Within r²SCAN+rVV10, the antiperovskite La3InN (211) surface is found to have a work function Φ of 2.63 eV.

the WTc2Ge (110) surface (No. 225) was studied in r²SCAN+rVV10, where its work function Φ equals 4.67 eV.

Within r2SCAN, the CdGa4Te8 (001) surface (No. 111) is found to have a work function Φ of 5.31 eV.

The (112) surface of CaAl4 (I4/mmm) was studied in PBE, where its work function Φ equals 3.92 eV.

the Li2CuP (0001) surface (No. 194) was studied in r2SCAN, where its work function Φ equals 1.62 eV.

Within r2SCAN, the TbNiGe (101) surface (No. 62) (NSP calculation) is found to have a work function Φ of 2.97 eV.

the LuPt (010) surface (No. 63) was studied in PBE, where its work function Φ equals 3.26 eV.

the LiBaPdGe (10-1) surface (No. 11) was studied in PBE, where its work function Φ equals 2.31 eV.

the Rb3Cu8S6 (201) surface (No. 12) was studied in PBE, where its work function Φ equals 3.53 eV.

the AcS (10-10) surface (No. 194) was studied in r²SCAN+rVV10, where its work function Φ equals 3.14 eV.

Within r²SCAN+rVV10, the La3C2N2 (112) surface (No. 12) is found to have a work function Φ of 2.13 eV.

the PaRh3Be (110) surface (No. 221) was studied in r2SCAN, where its work function Φ equals 3.66 eV.

the Li4Sc5Po6Te4 (0001) surface (No. 164) was studied in r²SCAN+rVV10, where its work function Φ equals 5.59 eV.

the ScNiSi3 (131) surface (No. 65) (NSP calculation) was studied in r2SCAN, where its work function Φ equals 4.40 eV.

the K2Ni3S2 (0001) surface (No. 166) (NSP calculation) was studied in PBE, where its work function Φ equals 1.87 eV.

The (10-12) surface of LaPdP (P63/mmc) was studied in r2SCAN, where its work function Φ equals 2.99 eV.

the Sr2ThC6 (100) surface (No. 15) was studied in r²SCAN+rVV10, where its work function Φ equals 3.85 eV.

Within r2SCAN, the BaPtSi (110) surface (No. 198) is found to have a work function Φ of 2.08 eV.

Within r²SCAN+rVV10, the (100) surface of ThTe (Pm-3m) is found to have a work function Φ of 4.44 eV.

Within r²SCAN+rVV10, the ThCoGa4 (110) surface (No. 63) (NSP calculation) is found to have a work function Φ of 3.76 eV.

Within PBE, the ZrTiAs (001) surface (No. 129) is found to have a work function Φ of 3.01 eV.

the OsAl12 (111) surface (No. 204) was studied in r2SCAN, where its work function Φ equals 4.18 eV.

Within r2SCAN, the BaMg2Ge2 (001) surface (No. 139) is found to have a work function Φ of 2.43 eV.

the SrPtAl (101) surface (No. 62) was studied in r2SCAN, where its work function Φ equals 2.58 eV.